First-principles data

With r2SCAN+rVV10, we obtain for C₈H₉NS [No. 14] a volume of 9.6 Å³/atom. With r2SCAN+rVV10 shifted to the HSE06 gap, we obtain for the rubidium potassium silver arsenide RbKAgAs [No. 40] a refractive index na at 589 nm of 3.48, a refractive index for 589 nm light polarised parallel to the b-axis of 3.31 and a refractive index along the c axis at 589 nm of 2.65.